Simulation summary

BSc3Tl (Pm-3m), r2SCAN-relaxed structure | PBEsol + Boltzmann transport with a constant mean free path (remark: the same calculation in r2SCAN missed its lab check) | ordinary Hall coefficient R0 in the weak-field limit at 295 K (negative for electron-like carriers) 5.05 ×10⁻¹⁰ m³/C
LiRh3 (Imm2), DFT-r2SCAN optimised structure, a0 < c0 < b0 | r²SCAN + Boltzmann transport with a constant mean free path (remark: this method missed its lab check; so anisotropic that a polycrystal's value can lie far from the mean) | ordinary low-field Hall coefficient RH for B ∥ a at 295 K (negative for electrons) 0.678 ×10⁻¹⁰ m³/C | ordinary low-field Hall coefficient RH for B ∥ b at 295 K (negative for electrons) 0.696 ×10⁻¹⁰ m³/C | weak-field ordinary Hall constant at 295 K for a c-axis field (positive if hole-like) 1.34 ×10⁻¹⁰ m³/C | ordinary Hall coefficient R0 in the weak-field limit at 295 K, averaged over directions (negative for electron-like carriers) 0.905 ×10⁻¹⁰ m³/C
AuGeLi2 (F-43m), r2SCAN-relaxed structure | HSE06 + Boltzmann transport with a constant mean free path (remark: the same calculation in r2SCAN missed its lab check) | ordinary Hall coefficient R0 in the weak-field limit at 295 K (negative for electron-like carriers) 2.01 ×10⁻¹⁰ m³/C
RhTaTe4 (Pmn21), r2SCAN-optimized geometry with lattice parameters a < b < c | LAK + Boltzmann transport with a constant relaxation time (remark: the same calculation in r2SCAN missed its lab check on Hall coefficients for a constant mean free path; without dispersion, so weakly bound layers or chains may lie too far apart; its Fermi surface is small, so slight doping could change this greatly; so anisotropic that a polycrystal's value can lie far from the mean) | ordinary low-field Hall coefficient RH for B ∥ a at 295 K (negative for electrons) 444 ×10⁻¹⁰ m³/C | ordinary low-field Hall coefficient RH for B ∥ b at 295 K (negative for electrons) 164 ×10⁻¹⁰ m³/C | weak-field ordinary Hall constant at 295 K for a c-axis field (positive if hole-like) -61.0 ×10⁻¹⁰ m³/C | ordinary Hall coefficient R0 in the weak-field limit at 295 K, averaged over directions (negative for electron-like carriers) 182 ×10⁻¹⁰ m³/C
rock-salt LaS (Fm-3m), r2SCAN-relaxed structure | HSE06 + Boltzmann transport with a constant mean free path (remark: the same calculation in r2SCAN missed its lab check; without dispersion, so weakly bound layers or chains may lie too far apart) | ordinary Hall coefficient R0 in the weak-field limit at 295 K (negative for electron-like carriers) -2.77 ×10⁻¹⁰ m³/C
PdTe2 (P-3m1), r2SCAN-relaxed structure | r²SCAN with spin–orbit coupling + Boltzmann transport with a constant mean free path (remark: the same calculation in r2SCAN missed its lab check; without dispersion, so weakly bound layers or chains may lie too far apart) | ordinary low-field Hall coefficient RH for B ∥ a at 295 K (negative for electrons) -4.80 ×10⁻¹⁰ m³/C | weak-field ordinary Hall constant at 295 K for a c-axis field (positive if hole-like) -4.82 ×10⁻¹⁰ m³/C | ordinary Hall coefficient R0 in the weak-field limit at 295 K, averaged over directions (negative for electron-like carriers) -4.81 ×10⁻¹⁰ m³/C
C15 CaPd2 (Fd-3m), r2SCAN-relaxed structure | LAK + Boltzmann transport with a constant mean free path (remark: the same calculation in r2SCAN missed its lab check) | ordinary Hall coefficient R0 in the weak-field limit at 295 K (negative for electron-like carriers) -2.96 ×10⁻¹⁰ m³/C
PPd5Sn (P4/mmm), r2SCAN-relaxed structure | r²SCAN with spin–orbit coupling + Boltzmann transport with a constant mean free path (remark: the same calculation in r2SCAN missed its lab check; the mean Hall coefficient's sign depends on the scattering that is assumed) | ordinary low-field Hall coefficient RH for B ∥ a at 295 K (negative for electrons) -0.624 ×10⁻¹⁰ m³/C | weak-field ordinary Hall constant at 295 K for a c-axis field (positive if hole-like) -3.08 ×10⁻¹⁰ m³/C | ordinary Hall coefficient R0 in the weak-field limit at 295 K, averaged over directions (negative for electron-like carriers) -1.44 ×10⁻¹⁰ m³/C
purple gold (Al2Au), r2SCAN-relaxed structure | r²SCAN + Boltzmann transport with a constant mean free path (remark: this method missed its lab check) | ordinary Hall coefficient R0 in the weak-field limit at 295 K (negative for electron-like carriers) 1.96 ×10⁻¹⁰ m³/C
GaLiMg2 (Fm-3m), r2SCAN-relaxed structure | PBEsol + Boltzmann transport with a constant relaxation time (remark: the same calculation in r2SCAN missed its lab check on Hall coefficients for a constant mean free path) | ordinary Hall coefficient R0 in the weak-field limit at 295 K (negative for electron-like carriers) 4.16 ×10⁻¹⁰ m³/C
C15 Ni2Zr, r2SCAN-relaxed structure | r²SCAN + Boltzmann transport with a constant mean free path (remark: this method missed its lab check; the lattice has imaginary phonons at 295 K in one or more functionals; the mean Hall coefficient's sign depends on the scattering that is assumed; the bands' parts of the mean Hall coefficient nearly cancel, so unequal scattering could change even its sign) | ordinary Hall coefficient R0 in the weak-field limit at 295 K (negative for electron-like carriers) -0.235 ×10⁻¹⁰ m³/C
Hf2Ni (I4/mcm), r2SCAN-relaxed structure | r²SCAN with spin–orbit coupling + Boltzmann transport with a constant relaxation time (remark: the same calculation in r2SCAN missed its lab check on Hall coefficients for a constant mean free path; a component's sign depends on the scattering that is assumed) | ordinary low-field Hall coefficient RH for B ∥ a at 295 K (negative for electrons) -4.00 ×10⁻¹⁰ m³/C | weak-field ordinary Hall constant at 295 K for a c-axis field (positive if hole-like) -0.671 ×10⁻¹⁰ m³/C | ordinary Hall coefficient R0 in the weak-field limit at 295 K, averaged over directions (negative for electron-like carriers) -2.89 ×10⁻¹⁰ m³/C
Ge2Hf3 (P4/mbm), r2SCAN-relaxed structure | HSE06 + Boltzmann transport with a constant mean free path (remark: the same calculation in r2SCAN missed its lab check; a component's sign depends on the scattering that is assumed) | ordinary low-field Hall coefficient RH for B ∥ a at 295 K (negative for electrons) 0.642 ×10⁻¹⁰ m³/C | weak-field ordinary Hall constant at 295 K for a c-axis field (positive if hole-like) 3.70 ×10⁻¹⁰ m³/C | ordinary Hall coefficient R0 in the weak-field limit at 295 K, averaged over directions (negative for electron-like carriers) 1.66 ×10⁻¹⁰ m³/C
GeLuPt (Pnma), r2SCAN-relaxed structure, b < a < c | r²SCAN + Boltzmann transport with a constant relaxation time (remark: this method missed its lab check on Hall coefficients for a constant mean free path; so anisotropic that a polycrystal's value can lie far from the mean) | ordinary low-field Hall coefficient RH for B ∥ a at 295 K (negative for electrons) 7.27 ×10⁻¹⁰ m³/C | ordinary low-field Hall coefficient RH for B ∥ b at 295 K (negative for electrons) 1.51 ×10⁻¹⁰ m³/C | weak-field ordinary Hall constant at 295 K for a c-axis field (positive if hole-like) 3.50 ×10⁻¹⁰ m³/C | ordinary Hall coefficient R0 in the weak-field limit at 295 K, averaged over directions (negative for electron-like carriers) 4.09 ×10⁻¹⁰ m³/C
NbGa3 (I4/mmm) | r²SCAN + Boltzmann transport with electron-phonon scattering (remark: this method missed its lab check on Hall coefficients for a constant mean free path) | ordinary low-field Hall coefficient RH for B ∥ a at 295 K (negative for electrons) -21.6 ×10⁻¹⁰ m³/C | weak-field ordinary Hall constant at 295 K for a c-axis field (positive if hole-like) 89.6 ×10⁻¹⁰ m³/C | ordinary Hall coefficient R0 in the weak-field limit at 295 K, averaged over directions (negative for electron-like carriers) 15.5 ×10⁻¹⁰ m³/C | Hall mobility μH limited by electron-phonon scattering (T = 295 K, from orientationally averaged quantities) 64 cm²/(V s)
LuPtAl (Pnma), r2SCAN structure, axes b < a < c | HSE06 + Boltzmann transport with a constant relaxation time (remark: the same calculation in r2SCAN missed its lab check on Hall coefficients for a constant mean free path; the mean Hall coefficient's sign depends on the scattering that is assumed) | ordinary low-field Hall coefficient RH for B ∥ a at 295 K (negative for electrons) 3.40 ×10⁻¹⁰ m³/C | ordinary low-field Hall coefficient RH for B ∥ b at 295 K (negative for electrons) 3.65 ×10⁻¹⁰ m³/C | weak-field ordinary Hall constant at 295 K for a c-axis field (positive if hole-like) 3.82 ×10⁻¹⁰ m³/C | ordinary Hall coefficient R0 in the weak-field limit at 295 K, averaged over directions (negative for electron-like carriers) 3.62 ×10⁻¹⁰ m³/C
In3Lu5 (P63/mcm), r2SCAN-relaxed structure | LAK + Boltzmann transport with a constant mean free path (remark: the same calculation in r2SCAN missed its lab check; a lower, magnetic state may exist; a component's sign depends on the scattering that is assumed) | ordinary low-field Hall coefficient RH for B ∥ a at 295 K (negative for electrons) 3.64 ×10⁻¹⁰ m³/C | weak-field ordinary Hall constant at 295 K for a c-axis field (positive if hole-like) -1.47 ×10⁻¹⁰ m³/C | ordinary Hall coefficient R0 in the weak-field limit at 295 K, averaged over directions (negative for electron-like carriers) 1.94 ×10⁻¹⁰ m³/C
Li4Sb4Sr3 (Immm), r2SCAN-optimized geometry with lattice parameters a < b < c | r²SCAN with spin–orbit coupling + Boltzmann transport with a constant relaxation time (remark: the same calculation in r2SCAN missed its lab check on Hall coefficients for a constant mean free path; without dispersion, so weakly bound layers or chains may lie too far apart; a component's sign depends on the scattering that is assumed; so anisotropic that a polycrystal's value can lie far from the mean) | ordinary low-field Hall coefficient RH for B ∥ a at 295 K (negative for electrons) 48.5 ×10⁻¹⁰ m³/C | ordinary low-field Hall coefficient RH for B ∥ b at 295 K (negative for electrons) 233 ×10⁻¹⁰ m³/C | weak-field ordinary Hall constant at 295 K for a c-axis field (positive if hole-like) 28.3 ×10⁻¹⁰ m³/C | ordinary Hall coefficient R0 in the weak-field limit at 295 K, averaged over directions (negative for electron-like carriers) 103 ×10⁻¹⁰ m³/C
Ge2IrY (Immm), r2SCAN-optimized geometry with lattice parameters a < b < c | HSE06 + Boltzmann transport with a constant mean free path (remark: the same calculation in r2SCAN missed its lab check; so anisotropic that a polycrystal's value can lie far from the mean) | ordinary low-field Hall coefficient RH for B ∥ a at 295 K (negative for electrons) -20.5 ×10⁻¹⁰ m³/C | ordinary low-field Hall coefficient RH for B ∥ b at 295 K (negative for electrons) 4.84 ×10⁻¹⁰ m³/C | weak-field ordinary Hall constant at 295 K for a c-axis field (positive if hole-like) 4.65 ×10⁻¹⁰ m³/C | ordinary Hall coefficient R0 in the weak-field limit at 295 K, averaged over directions (negative for electron-like carriers) -3.66 ×10⁻¹⁰ m³/C
Pb2Y (Cmcm), structure optimized with r2SCAN, axes chosen so that b > a > c | PBEsol + Boltzmann transport with a constant relaxation time (remark: the same calculation in r2SCAN missed its lab check on Hall coefficients for a constant mean free path; a component's sign depends on the scattering that is assumed) | ordinary low-field Hall coefficient RH for B ∥ a at 295 K (negative for electrons) -0.853 ×10⁻¹⁰ m³/C | ordinary low-field Hall coefficient RH for B ∥ b at 295 K (negative for electrons) -1.93 ×10⁻¹⁰ m³/C | weak-field ordinary Hall constant at 295 K for a c-axis field (positive if hole-like) -2.71 ×10⁻¹⁰ m³/C | ordinary Hall coefficient R0 in the weak-field limit at 295 K, averaged over directions (negative for electron-like carriers) -1.83 ×10⁻¹⁰ m³/C
half-Heusler MgPtSb, r2SCAN-relaxed structure | HSE06 + Boltzmann transport with a constant relaxation time (remark: the same calculation in r2SCAN missed its lab check on Hall coefficients for a constant mean free path) | ordinary Hall coefficient R0 in the weak-field limit at 295 K (negative for electron-like carriers) 1.78 ×10⁻¹⁰ m³/C
Lu5Ni2In4 (Pbam), r2SCAN structure, axes c < a < b | LAK + Boltzmann transport with a constant mean free path (remark: the same calculation in r2SCAN missed its lab check; so anisotropic that a polycrystal's value can lie far from the mean) | ordinary low-field Hall coefficient RH for B ∥ a at 295 K (negative for electrons) -1.59 ×10⁻¹⁰ m³/C | ordinary low-field Hall coefficient RH for B ∥ b at 295 K (negative for electrons) 0.807 ×10⁻¹⁰ m³/C | weak-field ordinary Hall constant at 295 K for a c-axis field (positive if hole-like) -12.5 ×10⁻¹⁰ m³/C | ordinary Hall coefficient R0 in the weak-field limit at 295 K, averaged over directions (negative for electron-like carriers) -4.44 ×10⁻¹⁰ m³/C
L12 LaPd3 (Pm-3m), r2SCAN structure | HSE06 + Boltzmann transport with a constant mean free path (remark: the same calculation in r2SCAN missed its lab check) | ordinary Hall coefficient R0 in the weak-field limit at 295 K (negative for electron-like carriers) 1.24 ×10⁻¹⁰ m³/C
rock-salt BiSc, r2SCAN-relaxed structure | r²SCAN with spin–orbit coupling + Boltzmann transport with a constant relaxation time (remark: the same calculation in r2SCAN missed its lab check on Hall coefficients for a constant mean free path; without dispersion, so weakly bound layers or chains may lie too far apart; the mean Hall coefficient's sign depends on the scattering that is assumed) | ordinary Hall coefficient R0 in the weak-field limit at 295 K (negative for electron-like carriers) 2.92 ×10⁻¹⁰ m³/C